First-principles data

| crystal | system | method | remark | result |
|---|---|---|---|---|
| Cl-terminated (-111) surface of monoclinic HfO2 with 9.2 Cl atoms per nm² | ligand transfer Cl* + H(Me2amd) → Me2amd* + HCl (Me2amd = N,N'-dimethylacetamidinate), which hands Me2amd to a top Hf atom (originally bonded to 4 O and 3 Cl), 1.31 nm² cell | HSE06-D3(BJ)//r²SCAN+rVV10 | not checked against measurements; a far lower form of the product probably exists; a surface atom is also pulled from its site; includes a rearrangement after desorption; includes the strain of a crowded layer; the product has a lower form | E_des of the gaseous product -0.16 eV |
| bare rutile GeO2(110) | etch step *OH + *OH → *O + H2O(g) (H2O forming from OH and a neighbouring OH; once the site has reacted with 2 HCl), 1.07 nm² cell | RPBE//r²SCAN+rVV10 | not checked against measurements; a better way to the gas may need less; sensitive to the slab's thickness | desorption energy of the gas-phase product 0.83 eV |
| pristine monoclinic ZrO2(-111) | etch step *OH + *OH → *O + H2O(g) (H2O forming from OH and a neighbouring OH; once the site has reacted with 2 HF), 1.33 nm² cell | rev-vdW-DF2//r²SCAN+rVV10 | not checked against measurements; a better way to the gas may need less | E_des of the gaseous product 1.64 eV |
| adsorbate-free GaP(110) | etch step *Ga + *PH2 + HBr(g) → *Ga-Br + PH3(g) (HBr turning PH2 into PH3; once the site has reacted with 2 HBr), 1.25 nm² cell | HSE06-D3(BJ)//r²SCAN+rVV10 | not checked against measurements; a better way to the gas may need less | E_des of the gaseous product 1.21 eV |
| Si0.5Ge0.5(100)-(2×1) slab whose dimer atoms each carry one H | reaction Si-H* + Sn(NMe2)4 → Si-Sn(NMe2)3* + HNMe2 (ligand exchange on a hydrogen-ended surface), 1.22 nm² cell | HSE06-D3(BJ)//r²SCAN+rVV10 | not checked against measurements; includes a rearrangement after desorption; one random arrangement of the alloy | product desorption energy -0.20 eV |
| Ge(001) surface with a 2×1 surface unit cell and Cl termination | reaction P(SiH3)3(g) + Cl* → P(SiH3)2* + SiH3Cl(g) (exchange with a surface group; the two bonds swap partners) at a surface Ge atom, 2.56 nm² cell | ωB97M-V//r²SCAN+rVV10 | not checked against measurements; includes a rearrangement after desorption | product desorption energy 0.02 eV |
| hydroxylated rutile SnO2(110), with 4.7 terminal OH and 4.7 bridging OH per nm² | reaction O-Ga(NMe2)2* + H2O → O-Ga(NMe2)(OH)* + HNMe2 (co-reactant's ligand exchange; following O-H* + Ga(NMe2)3 → O-Ga(NMe2)2* + HNMe2; the grafted Ga is bonded to one O and one OH of the surface), 1.29 nm² cell | rev-vdW-DF2//r²SCAN+rVV10 | not checked against measurements; sensitive to the slab's thickness; the reference surface relaxed to a lower form; the starting surface has a lower form; the surface rearranged as it relaxed | product desorption energy 1.81 eV |